Computed values

Task: estimate the r2SCAN+rVV10 result for a substrate-free ZrO2 film with a thickness of 12 cation layers, cut parallel to the (101) plane of the polar Pca21 crystal (polar axis c, with 3 H2O taken up on each face and 1 × (H⁺ taken off on the positive face and H⁺ added on the negative face) per 37 Å² cell) (remark: not checked against measurements).
Answer: avg. O bond length (O CN = 2, positive polar face) 2.01 angstrom, avg. Bader charge of O (CN = 2, +P surface) -1.28 e, avg. O bond length (O CN = 3, positive polar face) 2.12 angstrom, avg. Bader charge of O (CN = 3, +P surface) -1.33 e, ⟨d(M–OH)⟩ for OH bound to 1 cation on the P+ face 2.11 angstrom and Bader charge averaged over OH species bonded to 1 cation at the surface with positive bound charge -0.71 e

Q: What does r2SCAN+rVV10 give for a substrate-free HfO2 film with a thickness of 8 cation layers, cut parallel to the (110) plane of the polar Pca21 crystal (polar axis c, at +1.5% biaxial strain, bare) (remark: not checked against measurements)?
A: The avg. bond length of surface O (CN = 2) is 2.00 angstrom, the mean net Bader charge of surface O coordinated to 2 metal atoms is -1.26 e, the avg. bond length of surface O (CN = 3) is 2.12 angstrom and the mean net Bader charge of surface O coordinated to 3 metal atoms is -1.31 e.

Task: estimate the r2SCAN+rVV10 result for a slab model of the tetragonal Hf0.5Zr0.5O2 (112) surface (P42/nmc, free-standing, 8 cation layers) (indexed on a 3.6 × 3.6 × 5.2 Å cell, Hf and Zr in alternate planes, at +3% biaxial strain, bare) (remark: not checked against measurements; it may have no barrier to the lower form; only metastable).
Answer: avg. bond length of surface O (CN = 2) 1.98 angstrom, mean net Bader charge of surface O coordinated to 2 metal atoms -1.24 e, avg. bond length of surface O (CN = 3) 2.16 angstrom and mean net Bader charge of surface O coordinated to 3 metal atoms -1.34 e